Simulation summary

## Al$_2$GeSiO$_7$ (Cm)
PBE results
remark: doubtful: it includes the strain energy of another functional's geometry
ΔE$_f$: -2.54 eV per atom

## SnGe (P63mc)
PBE results
ΔE$_f$: 0.04 eV per atom

## TaSi$_3$C$_4$ (P3m1)
PET-MAD-S 1.6 (machine-learned potential) results
ΔE$_f$: -0.17 eV per atom

## HfSiCSn (Pmm2)
PBE results
ΔE$_f$: 0.40 eV per atom

## MgGeI4, sheet
PW91 results
remark: doubtful: it includes the strain energy of another functional's geometry
ΔE$_f$: -0.84 eV per atom

## PbSi5N8 (I-4)
PBEsol results
remark: doubtful: it includes the strain energy of another functional's geometry
ΔE$_f$: -0.71 eV per atom

## Pb$_2$CdSn$_2$Te$_5$ (P4mm)
PET-MAD-S 1.6 (machine-learned potential) results
ΔE$_f$: -0.21 eV per atom

## Ba$_2$BiNbO$_6$ (I4/m)
MACE-MPA-0 (machine-learned potential) results
ΔE$_f$: -2.58 eV per atom

## YLuAl2O6 (No. 164)
LDA results
remark: doubtful: it includes the strain energy of another functional's geometry
ΔE$_f$: -3.60 eV per atom

## Ti$_2$NbW$_3$Al$_{10}$ (P4mm)
PET-MAD-S 1.6 (machine-learned potential) results
ΔE$_f$: -0.25 eV per atom

## CuSn$_2$ZnO$_4$ (P4mm)
LDA results
remark: doubtful: it includes the strain energy of another functional's geometry
ΔE$_f$: -1.07 eV per atom

## ordered Hf$_{0.375}$Zr$_{0.625}$N (P3m1)
r2SCAN results
ΔE$_f$: -1.96 eV per atom